Computed values

## MgScPtCu (F-43m), neutral Pt-on-Mg antisite, 32-atom cell
r2SCAN meta-GGA results
electronic DOS in a window of about ±0.4 eV centered on the Fermi energy: 0.523 states/eV per atom

## Hf1 Os1 P1 (P31m, #157)
r2SCAN meta-GGA results
electronic DOS in a window of about ±0.4 eV centered on the Fermi energy: 0.427 states/eV per atom